Simulation summary

Mn2Co2Ni2SnGe (Amm2) | r²SCAN | B_0: 156 GPa
TiMo3C3 (Pmma) | r²SCAN | B_0: 299 GPa
FeCo7Cu2Te2 (P3m1) | r²SCAN | B_0: 57 GPa
ordered Mg0.75Zn0.25S (P-43m, cubic) | r²SCAN | B_0: 64 GPa
GeS (P2_1/m, monoclinic) | r2SCAN+rVV10 | B_0: 35 GPa; vs measured: GeS (alpha-SnS type, Pnma): bulk modulus = 40.7 GPa
Cs2DyLuSe2S2 (Pm, monoclinic) | r2SCAN+rVV10 | B_0: 45 GPa
vacancy-ordered double perovskite Cs2PtI6 | r²SCAN | B_0: 10 GPa
chalcopyrite CuInSe2 (I-42d, tetragonal) | r2SCAN+rVV10 | B_0: 65 GPa; vs measured: bulk modulus = 62 GPa (chalcopyrite)
Dy12TiSi11O41 (Cm, monoclinic) | r²SCAN | B_0: 147 GPa
Ca5Cd2O7 (R-3m, rhombohedral) | r2SCAN+rVV10 | B_0: 129 GPa
Y5Se6S2 (P4_332, cubic) | r²SCAN | B_0: 37 GPa
DySF (P4/nmm, tetragonal) | r²SCAN | B_0: 119 GPa
CsTa14Si14N35 (P-3, trigonal) | r²SCAN | B_0: 86 GPa
Ge2S3 (P2_1/c, monoclinic) | r²SCAN | B_0: 12 GPa
Sc2Hf5Nb3C10 (P2_1/m, monoclinic) | r²SCAN | B_0: 248 GPa
Th8FeCo6NiSb8 (F-43m, cubic) | r2SCAN+rVV10 | B_0: 116 GPa